First-principles data

At the B2GP-PLYP-D3(BJ)//ωB97X-D3(BJ) level, the gas-phase dissociative electron attachment e⁻ + Si(iPr)Cl3 → Si(iPr)Cl2⁻ + Cl (remark: not checked against measurements) shows a thermodynamic threshold energy at 0 K of 2.57 eV.
According to PBE0-D3(BJ)//ωB97X-D3(BJ), the gas-phase dissociative electron attachment e⁻ + Nb(OMe)2 → Nb(OMe)⁻ + OCH3 (remark: not checked against measurements) has a thermodynamic threshold energy at 0 K of 4.49 eV.
According to r²SCAN-D4//ωB97X-D3(BJ), the gas-phase dissociative ionization e⁻ + Ti(CF3)Cl3 → TiCl3⁺ + CF3 + 2 e⁻ (remark: not checked against measurements) has a thermodynamic threshold energy at 0 K of 10.78 eV.
At the B2GP-PLYP-D3(BJ)//ωB97X-D3(BJ) level, AsF2⁻ formation by electron attachment to gas-phase AsHF2 with loss of a neutral hydrogen atom (remark: not checked against measurements) shows a thermodynamic threshold energy at 0 K of 1.68 eV.
According to ωB97M-V//ωB97X-D3(BJ), the gas-phase dissociative ionization e⁻ + Ru(C4H6)(CO)3 → Ru(C4H6)(CO)2⁺ + CO + 2 e⁻ (ligand: butadiene) (remark: not checked against measurements; far from the other functionals) has a thermodynamic threshold energy at 0 K of 8.61 eV.
At the r²SCAN-D4//ωB97X-D3(BJ) level, dissociative ionization of gaseous LaF2 into LaF + F⁺ + 2 e⁻ by electron impact (remark: not checked against measurements) shows a thermodynamic threshold energy at 0 K of 24.14 eV.
According to r²SCAN-D4//ωB97X-D3(BJ), the gas-phase ion-pair formation e⁻ + Ta(NtBu)(OH) → Ta(OH)⁻ + NtBu⁺ (rearranged) + e⁻ (remark: not checked against measurements) has a thermodynamic threshold energy at 0 K of 11.43 eV.
At the ωB97M-V//ωB97X-D3(BJ) level, the gas-phase dissociative ionization e⁻ + ReO2(OMe) → ReO(OMe) + O⁺ + 2 e⁻ (remark: not checked against measurements) shows a thermodynamic threshold energy at 0 K of 20.54 eV.
According to B2GP-PLYP-D3(BJ)//ωB97X-D3(BJ), the gas-phase dissociative electron attachment e⁻ + GeHFCl2 → GeHFCl⁻ + Cl (remark: not checked against measurements) has a thermodynamic threshold energy at 0 K of 1.22 eV.
According to CCSD(T)//ωB97X-D3(BJ), the reaction P(OH)3(g) + e⁻ → P(OH)2(g) + OH⁺(g) + 2e⁻ (remark: not checked against measurements) has a thermodynamic threshold energy at 0 K of 17.44 eV.
According to PBE0-D3(BJ)//ωB97X-D3(BJ), the electron-induced heterolytic cleavage InHF → InF⁺ + H⁻ in the gas phase (remark: not checked against measurements) has a thermodynamic threshold energy at 0 K of 10.03 eV.
At the r²SCAN-D4//ωB97X-D3(BJ) level, the SiH3-loss channel giving rearranged [La(SiH3)2]⁻ in gas-phase DEA to La(SiH3)3 (remark: not checked against measurements) shows a thermodynamic threshold energy at 0 K of 0.82 eV.
At the CCSD(T)//ωB97X-D3(BJ) level, Mo(CO)3⁻ formation by electron attachment to gas-phase MoH(CO)3 with loss of a neutral hydrogen atom (remark: not checked against measurements) shows a thermodynamic threshold energy at 0 K of 0.30 eV.
At the ωB97M-V//ωB97X-D3(BJ) level, the gas-phase ion-pair formation e⁻ + SbClBr → SbCl⁺ + Br⁻ + e⁻ (remark: not checked against measurements) shows a thermodynamic threshold energy at 0 K of 7.74 eV.
According to r²SCAN-D4//ωB97X-D3(BJ), dissociative ionization of gaseous AlClBr into AlCl + Br⁺ + 2 e⁻ by electron impact (remark: not checked against measurements) has a thermodynamic threshold energy at 0 K of 14.51 eV.
At the B2GP-PLYP-D3(BJ)//ωB97X-D3(BJ) level, the gas-phase dissociative ionization e⁻ + WO(OH)2 → W(OH)2⁺ + O + 2 e⁻ (remark: not checked against measurements) shows a thermodynamic threshold energy at 0 K of 14.72 eV.
According to B2GP-PLYP-D3(BJ)//ωB97X-D3(BJ), the gas-phase electron-impact dissociative ionization e + FeH(CO)4 → Fe(CO)4⁺ + H + 2e (remark: not checked against measurements; a ground state's spin is unsure) has a thermodynamic threshold energy at 0 K of 10.64 eV.
At the B2GP-PLYP-D3(BJ)//ωB97X-D3(BJ) level, the gas-phase dissociative electron attachment e⁻ + TaHCl → TaH⁻ + Cl (remark: not checked against measurements; a ground state's spin is unsure) shows a thermodynamic threshold energy at 0 K of 4.17 eV.
According to CCSD(T)//ωB97X-D3(BJ), dissociative ionization of gaseous MoI3 into MoI2 + I⁺ + 2 e⁻ by electron impact (remark: not checked against measurements; includes a large, rough spin-orbit shift) has a thermodynamic threshold energy at 0 K of 12.82 eV.
According to ωB97M-V//ωB97X-D3(BJ), the gas-phase dissociative electron attachment e⁻ + Mo(iPrCp)2H → Mo(iPrCp)2 + H⁻ (remark: not checked against measurements) has a thermodynamic threshold energy at 0 K of 1.86 eV.
According to r²SCAN-D4//ωB97X-D3(BJ), the gas-phase dissociative electron attachment e⁻ + GeCl3(acac) → GeCl2(acac) + Cl⁻ (acac: acetylacetonato) (remark: not checked against measurements) has a thermodynamic threshold energy at 0 K of -0.22 eV.
According to r²SCAN-D4//ωB97X-D3(BJ), the electron-induced heterolytic cleavage CrBr4 → CrBr3⁺ + Br⁻ in the gas phase (remark: not checked against measurements; the double hybrid and the other functionals disagree; a ground state's spin is unsure) has a thermodynamic threshold energy at 0 K of 8.36 eV.
According to ωB97M-V//ωB97X-D3(BJ), the gas-phase ion-pair formation e⁻ + Mo(NtBu)H → MoH⁻ + NtBu⁺ (rearranged) + e⁻ (remark: not checked against measurements; unsure, as CCSD(T) disagrees; a ground state's spin is unsure) has a thermodynamic threshold energy at 0 K of 9.45 eV.
According to ωB97M-V//ωB97X-D3(BJ), the loss of F⁻ from SnFI2 on gas-phase electron attachment to leave neutral SnI2 (remark: not checked against measurements) has a thermodynamic threshold energy at 0 K of -0.15 eV.
According to ωB97M-V//ωB97X-D3(BJ), the gas-phase dissociative ionization e⁻ + ZnEtI → ZnEt + I⁺ + 2 e⁻ (remark: not checked against measurements) has a thermodynamic threshold energy at 0 K of 13.70 eV.
According to ωB97M-V//ωB97X-D3(BJ), the gas-phase dissociative electron attachment e⁻ + SiEt(OMe)3 → SiEt(OMe)2 + OCH3⁻ (remark: not checked against measurements) has a thermodynamic threshold energy at 0 K of 3.80 eV.
At the r²SCAN-D4//ωB97X-D3(BJ) level, the polar dissociation of an isolated CuCl(CO) molecule to CuCl⁻ and CO⁺ by electron impact (remark: not checked against measurements) shows a thermodynamic threshold energy at 0 K of 14.53 eV.
At the ωB97M-V//ωB97X-D3(BJ) level, WCl5⁻ formation by electron attachment to gas-phase WHCl5 with loss of a neutral hydrogen atom (remark: not checked against measurements; far from the other functionals) shows a thermodynamic threshold energy at 0 K of -2.34 eV.
According to PBE0-D3(BJ)//ωB97X-D3(BJ), fragmentation of a free GeI molecule into the Ge⁻ anion and atomic iodine upon electron capture (remark: not checked against measurements) has a thermodynamic threshold energy at 0 K of 1.67 eV.
At the r²SCAN-D4//ωB97X-D3(BJ) level, the gas-phase dissociative electron attachment e⁻ + (SiMe2OMe)2O → CH3Si(O)(CH3)OSi(CH3)2OCH3⁻ + CH3 (parent molecule: 1,3-dimethoxytetramethyldisiloxane) (remark: not checked against measurements) shows a thermodynamic threshold energy at 0 K of 0.37 eV.
At the r²SCAN-D4//ωB97X-D3(BJ) level, the gas-phase dissociative ionization e⁻ + BCl(OEt) → B(OEt)⁺ + Cl + 2 e⁻ (remark: not checked against measurements) shows a thermodynamic threshold energy at 0 K of 11.99 eV.
At the B2GP-PLYP-D3(BJ)//ωB97X-D3(BJ) level, dissociative ionization of gaseous MoO2Cl into MoOCl + O⁺ + 2 e⁻ by electron impact (remark: not checked against measurements) shows a thermodynamic threshold energy at 0 K of 20.13 eV.